Simulation summary

1. Rh2AsTe (P4mm, tetragonal): r2SCAN+rVV10 energy cost of exfoliation per unit area (ΔE_exf) 31.2 meV/Å², E_exf per atom 123 meV/atom, density of states D(EF) of the free-standing layer 0.32 per eV per atom, electrostatic potential step across the monolayer 0.59 eV, layer thickness z_max − z_min from atomic coordinates 2.99 Å
2. InGaAlSb3 (Imm2, orthorhombic), (001) face, terminated by half a plane of In over Sb and Al, from the bulk band edges: r2SCAN+rVV10 electron affinity 3.8 eV